Computed values

## AlCrSbO6 (P42nm)
DFT-HSE06 results
ε∞: 5.00
refractive index: 2.24
linear birefringence: 0.064
sub-gap reflectivity R: 0.146
electronic polarizability αe: 12.2 Å³ per formula unit

## Sr3SnS4 (I4/mmm)
r2SCAN and r2SCAN+rVV10 results
remark: has imaginary modes
ε∞: 7.53
refractive index: 2.74
linear birefringence: 0.538
sub-gap reflectivity R: 0.217
electronic polarizability αe: 34.8 Å³ per formula unit
maximum polar LO phonon wavenumber: 286 1/cm

## MgTiRhAl (F-43m)
DFT-r2SCAN results
ε∞: 21.5
ionic contribution to the dielectric constant: 18.2
refractive index: 4.64
linear birefringence: 0.000
sub-gap reflectivity R: 0.417
electronic polarizability αe: 12.6 Å³ per formula unit

## GaAl4Sb5 (Imm2)
DFT-HSE06 results
ε∞: 10.5
refractive index: 3.25
linear birefringence: 0.014
sub-gap reflectivity R: 0.280
electronic polarizability αe: 52.7 Å³ per formula unit

## Ag2Ge3Te4 (C2/m)
r2SCAN and r2SCAN+rVV10 results
remark: has imaginary modes
ε∞: 31.6
refractive index: 5.62
linear birefringence: 2.381
sub-gap reflectivity R: 0.487
electronic polarizability αe: 51.8 Å³ per formula unit
maximum polar LO phonon wavenumber: 173 1/cm

## SrTeO4 (Pbcn)
DFT-r2SCAN results
ε∞: 3.12
ionic contribution to the dielectric constant: 6.15
refractive index: 1.77
linear birefringence: 0.121
sub-gap reflectivity R: 0.077
electronic polarizability αe: 9.16 Å³ per formula unit

## SmAlO3 perovskite
DFT-HSE06 results
ε∞: 3.94
refractive index: 1.98
linear birefringence: 0.034
sub-gap reflectivity R: 0.109
electronic polarizability αe: 6.17 Å³ per formula unit

## Bi2O2S (P-3m1)
DFT-HSE06 results
ε∞: 8.89
refractive index: 2.98
linear birefringence: 0.029
sub-gap reflectivity R: 0.248
electronic polarizability αe: 16.0 Å³ per formula unit

## MgZnO2 (Pmc21)
DFT-r2SCAN results
ε∞: 3.39
ionic contribution to the dielectric constant: 3.65
refractive index: 1.84
linear birefringence: 0.029
sub-gap reflectivity R: 0.088
electronic polarizability αe: 5.00 Å³ per formula unit

## Li2CuSb (F-43m)
DFT-HSE06 results
ε∞: 13.3
refractive index: 3.64
linear birefringence: 0.000
sub-gap reflectivity R: 0.324
electronic polarizability αe: 12.0 Å³ per formula unit

## Y2ScVO6 (R3)
r2SCAN+U and HSE06 results
ε∞: 4.19
ionic contribution to the dielectric constant: 14.9
refractive index: 2.05
linear birefringence: 0.063
sub-gap reflectivity R: 0.118
electronic polarizability αe: 15.1 Å³ per formula unit

## BaSrPdO3 (Imm2)
DFT-HSE06 results
ε∞: 4.69
refractive index: 2.17
linear birefringence: 0.253
sub-gap reflectivity R: 0.136
electronic polarizability αe: 12.9 Å³ per formula unit

## Cd(H2PO2)2 (C2/c)
r2SCAN and r2SCAN+rVV10 results
ε∞: 2.75
ionic contribution to the dielectric constant: 2.93
refractive index: 1.66
linear birefringence: 0.046
sub-gap reflectivity R: 0.061
electronic polarizability αe: 11.3 Å³ per formula unit

## Sr2PdO3 (Immm)
DFT-HSE06 results
ε∞: 4.49
refractive index: 2.12
linear birefringence: 0.200
sub-gap reflectivity R: 0.129
electronic polarizability αe: 11.6 Å³ per formula unit

## Cs2In2(Te4O10)(TeO3)2 (P-1)
DFT-HSE06 results
ε∞: 3.37
refractive index: 1.84
linear birefringence: 0.182
sub-gap reflectivity R: 0.087
electronic polarizability αe: 50.5 Å³ per formula unit

## NaI·2H2O (P-1)
r2SCAN and r2SCAN+rVV10 results
ε∞: 2.57
ionic contribution to the dielectric constant: 2.07
refractive index: 1.60
linear birefringence: 0.032
sub-gap reflectivity R: 0.054
electronic polarizability αe: 9.71 Å³ per formula unit